## (100) germanium with a 2×1 dimer reconstruction and every dimer atom singly H-terminated, etch step Br2(g) → Br (on a further H) + Br (on the site's own Ge and its neighbour Ge), with the surface's Ge-Ge (the named bond) and Ge-H parted, which frees HBr (the first reaction of Br2 near the Ge-Ge dimer bond of (*Ge)2(*GeH)GeBr), 1.28 nm² surface cell
r2SCAN+rVV10 results
Br-Br distance at the transition state (a bond that the reaction breaks): 2.47 Å